compound  symmetry  case  method  average volume per atom [A^3/atom]
tetragonal InWTi2  P4/mmm  -  r2SCAN meta-GGA  17.4
triclinic HfMg4N4  P-1  -  r2SCAN meta-GGA  12.3
triclinic CrLi2Si4O10  P-1  -  r²SCAN+U+rVV10  12.6
Pt2ScInTe5  P3m1  -  r²SCAN+rVV10  27.1
triclinic Ag2Ca2SiO5  P-1  non-spin-polarized  r2SCAN meta-GGA  14.1
tetragonal Zn4PF5  I4/mcm  -  r²SCAN+rVV10  12.4
triclinic Al2Mg2O5  P-1  -  r2SCAN meta-GGA  9.5
orthorhombic Mn4CsSbS3  Cmcm  -  HSE06 hybrid DFT  32.6
monoclinic Zn3AsON3  Cm  -  r2SCAN meta-GGA  11.6
orthorhombic B2CO5  Cmc2_1  -  r2SCAN meta-GGA  7.3
orthorhombic Ga2PdO5  Pnnm  -  r2SCAN meta-GGA  12.8
rhombohedral TiZnSb2O6  R-3m  -  r²SCAN+rVV10  13.3
Ti5Si2O  Pnma  -  r2SCAN meta-GGA  14.0
monoclinic MnMoC  P2_1/c  -  DFT (PBEsol)  10.9
monoclinic MnCuNaGeO4  Pc  -  r²SCAN+U  13.0
triclinic AlGa5In4Cu10S20  P1  -  r2SCAN meta-GGA  19.6
monoclinic Ge3N4  Cm  -  r2SCAN meta-GGA  14.7
orthorhombic Bi3RhCa3  Pnma  -  r²SCAN+rVV10  30.9
monoclinic Cu2FeMg  Cm  -  r2SCAN meta-GGA  13.7
triclinic AgCu3PO2  P1  -  r²SCAN+rVV10  12.9
monoclinic IrRhPtBiO6  C2  -  r2SCAN meta-GGA  14.1
triclinic AlMo2Ge3  P1  -  r2SCAN meta-GGA  14.9
cubic GaCo3  Fm-3m  -  r2SCAN meta-GGA  11.4
monoclinic NbCrYO7  P2/c  -  r²SCAN+rVV10  14.7
trigonal ZrZn3S5  P3m1  -  r²SCAN+rVV10  20.5
tetragonal Sn2CdAs2  I4_1/amd  -  r²SCAN+rVV10  29.6
orthorhombic HoBaLi3O4  Pnma  -  r2SCAN meta-GGA  12.2
monoclinic SnIn2Ba2N4  C2/m  -  r2SCAN meta-GGA  22.5
triclinic AuSe3  P-1  -  r²SCAN+rVV10  23.5
monoclinic Ru3TiB2  P2_1/m  -  r2SCAN meta-GGA  11.3
trigonal ZrScMgN3  P3m1  -  r2SCAN meta-GGA  11.5
rhombohedral Al4Cu3Mn  R-3m  -  r2SCAN meta-GGA  15.2